Simulation summary

Calculations on RuNiCu2Al4 in Pmmm with PBEsol yield a Debye temperature Θ_D from the average sound velocity of 488.3 K.

Calculations on Cs2ThPbSeS3 in Pm with HSE06 yield a Debye temperature Θ_D from the average sound velocity of 194.8 K.